{"compound": "amorphous 3:1:1 indium-gallium-zinc oxide", "system": "O atom (neighbours Zn at 1.99 Å (which has 4 O), In at 2.15 Å (5 O), In at 2.15 Å (5 O), In at 2.17 Å (6 O); 2.56 Å from the defect) at an O vacancy (charge 0; the missing O was bonded to 4 In; nearest metals In at 1.8 Å, In at 2.1 Å, In at 2.4 Å, In at 2.6 Å and In at 3.8 Å)", "method": "r2SCAN ΔSCF", "remark": "not checked against measurements; a learned potential made the glass", "ΔE_B(O 1s) with respect to the pristine-film O average [eV]": 0.11}
{"compound": "a-La₂O₃/a-HfO₂ stack", "system": "O atom (bonded to 4 La at 2.27 to 2.55 Å; 4.4 Å from the defect's centre; 5.0 Å into the amorphous La2O3 from the interface) at an O vacancy (charge 0; 3.5 Å into the amorphous La2O3 from the interface) in a stack", "method": "HSE06 ΔSCF", "remark": "atoms' shifts narrowly missed their lab check; one small model of the interface; includes a wider rearrangement of the stack; atoms move off their sites; the atoms were relaxed in a higher electronic state", "O 1s core-level shift with respect to the mean binding energy in the interior of a-La₂O₃ without the defect [eV]": -0.31}
{"compound": "a-Al₂O₃/a-InGaZn₄O₇ stack", "system": "O atom (bonded to 1 N at 1.54 Å and 2 Al at 1.77 to 1.84 Å; bonded to the added N; 5.1 Å into the amorphous Al2O3 from the interface) at an O vacancy with added N (charge +1; 5.3 Å into the amorphous Al2O3 from the interface) in a stack", "method": "PBEsol ΔSCF on HSE06 geometries", "remark": "atoms' shifts narrowly missed their lab check; one small model of the interface; a final state kept from drawing electrons into an empty level", "O 1s chemical shift relative to the same atom in the absence of the defect [eV]": 2.19, "O 1s ΔBE, initial-state part (with defect minus without, same atom) [eV]": 2.52, "final-state (screening) contribution to the O 1s binding energy shift relative to the same atom in the defect-free structure [eV]": -0.33}
{"compound": "TiN(001)/m-HfO₂(010)/TiN(001) stack with 3.7 extra O atoms per nm²", "system": "O atom (bonded to 1 Si at 1.69 Å and 3 Hf at 2.28 to 2.50 Å; bonded to the added Si; 4.2 Å into the monoclinic HfO2(010) from the electrode's outer plane) at Si on Hf's site (3.6 Å into the monoclinic HfO2(010) from the electrode's outer plane) in a stack", "method": "r2SCAN ΔSCF", "remark": "atoms' shifts narrowly missed their lab check; one small model of the interface; includes a wider rearrangement of the stack; the shift's zero is unsure by a few tenths of an eV", "O 1s core-level binding-energy shift ΔE_B from the mean peak position 3 to 5.5 Å from the metal in monoclinic HfO₂(010) with the defect absent [eV]": 0.90}
{"compound": "HfO2/SiO2 on Si(001)", "system": "O atom (bonded to 2 Si at 1.60 to 1.75 Å with an angle of 160°; 3.3 Å from the defect's centre; 0.1 Å into the Si from the Si/SiO2 interface at the channel's upper face) at interstitial H (charge -1; 0.9 Å into the Si from the Si/SiO2 interface at the channel's upper face) in a stack", "method": "r2SCAN ΔSCF on HSE06 geometries", "remark": "atoms' shifts narrowly missed their lab check; one small model of the interface; includes this model's interface dipole", "O 1s XPS chemical shift from the mean line inside the amorphous SiO₂ on the top face of the channel in the defect-free stack [eV]": -2.38}
{"compound": "amorphous 2:1:2 indium-gallium-zinc oxide", "system": "O atom (neighbours Ga at 1.87 Å (which has 5 O), Zn at 1.88 Å (4 O), Zn at 1.90 Å (5 O); 3.7 Å from the defect) at an O vacancy holding one H (charge +1; as H on metal; the missing O was bonded to 1 In and 3 Zn; nearest metals Zn at 1.9 Å, Zn at 2.3 Å, Zn at 2.5 Å, In at 2.8 Å and Zn at 3.8 Å)", "method": "r2SCAN ΔSCF", "remark": "not checked against measurements; a learned potential made the glass; without the cell's charged background, about 0.2 eV higher per unit of positive charge", "ΔE_B(O 1s) with respect to the pristine-film O average [eV]": -0.45}
{"compound": "amorphous Ga-Zn oxide (Ga:Zn = 5:1)", "system": "O atom (neighbours Ga at 1.88 Å (which has 5 O), Zn at 1.91 Å (4 O), Ga at 2.01 Å (5 O)), defect-free, quenched sample 3", "method": "LAK ΔSCF on r2SCAN geometries", "remark": "not checked against measurements; a learned potential made the glass", "ΔE_B(O 1s) with respect to the pristine-film O average [eV]": -0.82}
{"compound": "bare (0001)-oriented ruthenium surface", "system": "O atom (bonded to C and Hf, and to Ru of the surface) of intact adsorbed Hf(MeCp)2Me(OMe), surface coverage 0.63 nm⁻²", "method": "r2SCAN ΔSCF on r2SCAN+rVV10 geometries", "remark": "not checked against measurements; partly dissociated, with a bond stretched by over 18%; at best metastable, as a reacted form is lower", "core-level O 1s binding-energy shift (relative to O bonded to C and Hf in gaseous Hf(MeCp)2Me(OMe), after adding the adsorbate-free surface's work function) [eV]": 0.35, "initial-state part of the O 1s shift (relative to O bonded to C and Hf in gaseous Hf(MeCp)2Me(OMe), after adding the adsorbate-free surface's work function) [eV]": 2.72, "final-state (screening) part of the O 1s shift (relative to O bonded to C and Hf in gaseous Hf(MeCp)2Me(OMe), after adding the adsorbate-free surface's work function) [eV]": -2.37}